1. Cs1 F2 H4 K5 in C2/m: PET-MAD-S 1.6 (machine-learned potential) Voigt–Reuss–Hill shear modulus 12.35 GPa, isotropic Young's modulus in the Voigt–Reuss–Hill (VRH) scheme 30.32 GPa, highest Gamma-point phonon wavenumber of the calculated cell 797.7 cm^-1, formation energy referenced to the Immm phases of K3H2F and Cs3H2F 16.39 meV per atom, Poisson's ratio (Hill) 0.228, vL (polycrystal) 3.904 km/s
2. Ag2 Hf1 Ti1 in Cmm2: PET-OMat-S (machine-learned potential) Voigt–Reuss–Hill shear modulus 47.33 GPa, isotropic Young's modulus in the Voigt–Reuss–Hill (VRH) scheme 124.2 GPa, Poisson's ratio (Hill) 0.312, vL (polycrystal) 4.173 km/s, isotropic aggregate VS 2.180 km/s, Debye temperature ΘD from the average sound velocity 274.9 K
3. Pd5AgAu2 in Cmmm: EAM (force field) Voigt–Reuss–Hill shear modulus 39.89 GPa, isotropic Young's modulus in the Voigt–Reuss–Hill (VRH) scheme 111.1 GPa, highest Gamma-point phonon wavenumber of the calculated cell 189.5 cm^-1, formation energy referenced to the Cmmm phases of Pd5Ag3 and Pd5Au3 -6.950 meV per atom, Poisson's ratio (Hill) 0.393, vL (polycrystal) 4.035 km/s
4. Ba2 Hf1 O14 Sn4 Zr1 in C2: MACE-MPA-0 (machine-learned potential) Voigt–Reuss–Hill shear modulus 27.84 GPa, isotropic Young's modulus in the Voigt–Reuss–Hill (VRH) scheme 73.47 GPa, highest Gamma-point phonon wavenumber of the calculated cell 727.1 cm^-1, formation energy referenced to the C2 phases of BaZrSn2O7 and BaHfSn2O7 0.142 meV per atom, Poisson's ratio (Hill) 0.319, vL (polycrystal) 4.327 km/s
5. Ga1 In1 Sr1 Zn2 in Imm2: MACE-MPA-0 (machine-learned potential) Voigt–Reuss–Hill shear modulus 25.68 GPa, isotropic Young's modulus in the Voigt–Reuss–Hill (VRH) scheme 64.58 GPa, Poisson's ratio (Hill) 0.258, vL (polycrystal) 3.656 km/s, isotropic aggregate VS 2.090 km/s, Debye temperature ΘD from the average sound velocity 243.9 K
6. Ca5 Ga4 P8 Sr1 in C2: MACE-MPA-0+D3(BJ) (machine-learned potential) Voigt–Reuss–Hill shear modulus 32.47 GPa, isotropic Young's modulus in the Voigt–Reuss–Hill (VRH) scheme 82.63 GPa, highest Gamma-point phonon wavenumber of the calculated cell 364.4 cm^-1, formation energy referenced to the C2/c phases of Sr3Ga2P4 and Ca3Ga2P4 16.22 meV per atom, Poisson's ratio (Hill) 0.272, vL (polycrystal) 5.524 km/s
7. S4 Si1 Zr1 in P2/m: PET-OMat-S+D3(BJ) (machine-learned potential) Voigt–Reuss–Hill shear modulus 26.29 GPa, isotropic Young's modulus in the Voigt–Reuss–Hill (VRH) scheme 65.21 GPa, formation energy referenced to the P-3m1 phases of SiS2 and ZrS2 126.4 meV per atom, Poisson's ratio (Hill) 0.240
8. Cd2 S2 Se3 Te1 Zn4 in Cm: Stillinger-Weber (force field) Voigt–Reuss–Hill shear modulus 35.47 GPa, isotropic Young's modulus in the Voigt–Reuss–Hill (VRH) scheme 91.11 GPa, highest Gamma-point phonon wavenumber of the calculated cell 421.3 cm^-1, formation energy referenced to the P3m1 phases of CdZn2STe2 and CdZn2SSe2 7.872 meV per atom, Poisson's ratio (Hill) 0.284, vL (polycrystal) 4.769 km/s
9. Ag1 Cl1 Cs2 in Cmcm: PBEsol Voigt–Reuss–Hill shear modulus 5.40 GPa, isotropic Young's modulus in the Voigt–Reuss–Hill (VRH) scheme 13.75 GPa, Poisson's ratio (Hill) 0.273, vL (polycrystal) 2.078 km/s, isotropic aggregate VS 1.161 km/s, Debye temperature ΘD from the average sound velocity 110.3 K
10. NiAl5 in P4/mmm: EAM (force field) Voigt–Reuss–Hill shear modulus 34.82 GPa, isotropic Young's modulus in the Voigt–Reuss–Hill (VRH) scheme 93.29 GPa, C11 139.3 GPa, C12 69.36 GPa, C13 87.72 GPa, C33 107.2 GPa
11. S1 Se7 Sn4 in Cm: PET-OMat-S+D3(BJ) (machine-learned potential) Voigt–Reuss–Hill shear modulus 17.90 GPa, isotropic Young's modulus in the Voigt–Reuss–Hill (VRH) scheme 46.03 GPa, Poisson's ratio (Hill) 0.286
12. C1 Ga2 Mo2 in P63/mmc: PET-MAD-S 1.6 (machine-learned potential) Voigt–Reuss–Hill shear modulus 73.19 GPa, isotropic Young's modulus in the Voigt–Reuss–Hill (VRH) scheme 190.1 GPa, C11 229.7 GPa, C12 96.03 GPa, C13 112.3 GPa, C33 348.8 GPa
13. Au1 In3 Ni8 Zn4 in Immm: PET-OMat-S (machine-learned potential) Voigt–Reuss–Hill shear modulus 42.71 GPa, isotropic Young's modulus in the Voigt–Reuss–Hill (VRH) scheme 115.9 GPa, highest Gamma-point phonon wavenumber of the calculated cell 240.9 cm^-1, Poisson's ratio (Hill) 0.357, vL (polycrystal) 4.458 km/s, isotropic aggregate VS 2.102 km/s
14. TlHfS2Cl in P21/m: PBEsol Voigt–Reuss–Hill shear modulus 12.26 GPa, isotropic Young's modulus in the Voigt–Reuss–Hill (VRH) scheme 32.25 GPa, Poisson's ratio (Hill) 0.315, vL (polycrystal) 2.689 km/s, isotropic aggregate VS 1.397 km/s
15. C1 Ni6 Zn2 in Fm-3m: PET-OMat-S (machine-learned potential) Voigt–Reuss–Hill shear modulus 76.87 GPa, isotropic Young's modulus in the Voigt–Reuss–Hill (VRH) scheme 201.8 GPa, C11 258.6 GPa, C12 139.8 GPa, C44 91.38 GPa, Poisson's ratio (Hill) 0.312
16. As1 Ga2 In1 Sb2 in Cm: PBEsol Voigt–Reuss–Hill shear modulus 28.83 GPa, isotropic Young's modulus in the Voigt–Reuss–Hill (VRH) scheme 73.37 GPa, Poisson's ratio (Hill) 0.272, empirically estimated Vickers hardness 4.354 GPa, vL (polycrystal) 4.059 km/s, isotropic aggregate VS 2.271 km/s
17. Ba4 Bi1 O1 Sb1 in I4mm: MACE-MPA-0 (machine-learned potential) Voigt–Reuss–Hill shear modulus 15.72 GPa, isotropic Young's modulus in the Voigt–Reuss–Hill (VRH) scheme 39.46 GPa, C11 51.56 GPa, C12 19.23 GPa, C13 13.43 GPa, C33 47.50 GPa
18. Fe4 Mo3 Nb1 Ti4 in P2/m: MACE-MPA-0 (machine-learned potential) Voigt–Reuss–Hill shear modulus 52.06 GPa, isotropic Young's modulus in the Voigt–Reuss–Hill (VRH) scheme 141.0 GPa, highest Gamma-point phonon wavenumber of the calculated cell 320.8 cm^-1, Poisson's ratio (Hill) 0.354, vL (polycrystal) 5.601 km/s, isotropic aggregate VS 2.664 km/s
19. Cd2 Mg1 S2 Te1 in Cm: PBEsol Voigt–Reuss–Hill shear modulus 15.77 GPa, isotropic Young's modulus in the Voigt–Reuss–Hill (VRH) scheme 43.00 GPa, Poisson's ratio (Hill) 0.363, vL (polycrystal) 4.029 km/s, isotropic aggregate VS 1.869 km/s, Debye temperature ΘD from the average sound velocity 208.8 K
20. Pd1 V5 in C2/m: MEAM (force field) (remark: doubtful: it relaxed to a cell whose proportions differ from the given one's by over 8%) Voigt–Reuss–Hill shear modulus 48.23 GPa, isotropic Young's modulus in the Voigt–Reuss–Hill (VRH) scheme 132.5 GPa, Poisson's ratio (Hill) 0.374, vL (polycrystal) 5.808 km/s, isotropic aggregate VS 2.607 km/s, Debye temperature ΘD from the average sound velocity 362.5 K
21. Ru3 Ta5 in P4/mmm: MACE-MPA-0 (machine-learned potential) (remark: doubtful: the cell is unstable against strain in DFT) Voigt–Reuss–Hill shear modulus 63.84 GPa, isotropic Young's modulus in the Voigt–Reuss–Hill (VRH) scheme 177.0 GPa, C11 319.6 GPa, C12 230.1 GPa, C13 223.1 GPa, C33 345.4 GPa
22. Ca2 Hg3 Mg1 O6 in C2/m: MACE-MPA-0+D3(BJ) (machine-learned potential) Voigt–Reuss–Hill shear modulus 19.99 GPa, isotropic Young's modulus in the Voigt–Reuss–Hill (VRH) scheme 55.29 GPa, highest Gamma-point phonon wavenumber of the calculated cell 658.0 cm^-1, formation energy referenced to the R-3m phases of MgHgO2 and CaHgO2 8.895 meV per atom, Poisson's ratio (Hill) 0.383, vL (polycrystal) 3.893 km/s
23. Ga2 In1 Te3 in C2/m: PET-OMAD-S+D3(BJ) (machine-learned potential) Voigt–Reuss–Hill shear modulus 16.32 GPa, isotropic Young's modulus in the Voigt–Reuss–Hill (VRH) scheme 41.67 GPa, Poisson's ratio (Hill) 0.277
24. K3AgAu2As2 in C2/m: PET-OMat-S (machine-learned potential) Voigt–Reuss–Hill shear modulus 7.99 GPa, isotropic Young's modulus in the Voigt–Reuss–Hill (VRH) scheme 21.14 GPa, highest Gamma-point phonon wavenumber of the calculated cell 219.6 cm^-1, formation energy referenced to the R-3m phases of K3Au3As2 and K3Ag3As2 -7.736 meV per atom, Poisson's ratio (Hill) 0.323, vL (polycrystal) 2.361 km/s